DFT results

Crystal & Space group & Case & Theory & Atomic spin population (Voronoi partitioning) [electrons] \\
\hline
monoclinic HfO2 & P21/c & Lu on Hf's site next to Sn on Hf's site, charge 0, spin 1/2, about C1 symmetry, nucleus: Lu with 7 O at 2.13 to 2.39 Å, part of the defect, 4.5 Å from the atom with the most spin & DD-PBE0 on HSE06 geometries & 0.010 \\
4H-carborundum & P6$_{3}$mc & complex formed by beryllium on the silicon site and scandium on the silicon site, 4H polytype, charge -2, spin 1/2, on the hexagonal site of Si and the quasi-cubic site of Si, about Cs symmetry, nucleus: Si with 4 C at 1.83 to 1.90 Å, 1.83 Å from the atom with the most spin, mean of 2 alike & DD-PBE0 on HSE06 geometries & 0.006 \\